crystal & space group & method & remark & result & lab value \\
\hline
Mn2 N1 P1 Y1 & Cmcm, No. 63 & r2SCAN & - & energy of formation -1.12 eV/atom & - \\
C1 Pb1 Th2 & R-3m, No. 166 & r2SCAN & - & interband ε2 (3 eV) 14; interband ε2 (5 eV) 6.9 & - \\
Nd4Zr3TiO14 & R-3m & r2SCAN shifted to the HSE06 gap & 4f levels left out & onset of direct absorption at 1 per μm 5.05 eV; calculated onset above band gap 0.14 eV; onset of direct absorption at 10 per μm 5.20 eV; direct absorption at 589 nm 0.00 per μm; efficiency of an ideal solar cell 0.5 μm thick by direct absorption 0.0 % & - \\
B1 Li1 O6 Si2 & Ibam, No. 72 & r2SCAN shifted to the HSE06 gap & - & refractive index at long wavelengths 1.52; electronic permittivity 2.32; refractive index at 589 nm 1.53; birefringence at long wavelengths 0.003; birefringence at 589 nm 0.003; Abbe number 91 & - \\
marsturite (NaCaMn₃Si₅O₁₄(OH)) & - & r2SCAN+U & - & energy above hull 0.0 meV/atom; density 3.48 g/cm³ & density 3.465 g/cm³ (marsturite, calculated from X-ray cell) \\
C₁₈H₂₈Cl₄N₄O₁₀S₂Zn & P-1, No. 2 & r2SCAN+rVV10 & - & mean Bader basin volume (Cl) 27.2 Å³ & - \\
Ag3 La1 Y1 & Cmcm, No. 63 & r2SCAN & - & width of hyperbolic range 0.00 eV; mean interband ε2 from 800 to 2500 nm 43 & - \\
Sc3InB4 & Pmmm & r2SCAN & - & field gradient Vzz (In) 2.98 ×10²¹ V/m²; field gradient's asymmetry (In) 0.51; quadrupole coupling size (In) 55.7 MHz; highest NQR line (In) 9.08 MHz & - \\
Ir2 Ti1 & C2/m, No. 12 & r2SCAN & - & elastic constant (C46) 22.3 GPa & - \\
C₁₈H₁₀Cl₆N₄ & C2/c, No. 15 & r2SCAN+rVV10 & - & electrons per atom (filled shells, C 2p) 2.6; band centre from the valence band top (filled shells, C 2p) -5.46 eV; electrons per atom (filled shells, H 1s) 0.7; band centre from the valence band top (filled shells, H 1s) -6.28 eV; electrons per atom (filled shells, N 2p) 3.5; band centre from the valence band top (filled shells, N 2p) -3.64 eV & - \\
Ag1 Cs1 Te2 Tl2 & Pmc2₁, No. 26 & r2SCAN+rVV10 & - & volume 36.1 Å³/atom & - \\
Li4MnI6F & F-43m & r2SCAN+U+rVV10 & - & volume 31.9 Å³/atom & - \\
Pd1 Pt3 W2 & Pmm2, No. 25 & r2SCAN & - & absorption of a small sphere in water (400 to 700 nm) 8.4 μm²/μm³; absorption of a small sphere in water (700 to 1350 nm) 3.3 μm²/μm³ & - \\
Bi2 O5 Sr2 & Ima2, No. 46 & r2SCAN & - & energy of formation -2.01 eV/atom & - \\
Sc8FeGa3 & P63mc & r2SCAN & - & electrons per atom (filled shells, Sc 3d) 1.8; band centre from the Fermi level (filled shells, Sc 3d) -1.25 eV; electrons per atom (filled shells, Fe 3d) 6.9; band centre from the Fermi level (filled shells, Fe 3d) -1.48 eV; electrons per atom (filled shells, Ga 4s) 1.3; band centre from the Fermi level (filled shells, Ga 4s) -6.38 eV & - \\
B2 K3 O6 Sm1 & Pnma, No. 62 & r2SCAN & 4f levels left out & gap slope with pressure 110 meV/GPa; calculated gap slope with log volume -6.57 eV; calculated least direct gap slope with log volume -6.57 eV; hydrostatic bulk modulus 59.8 GPa & - \\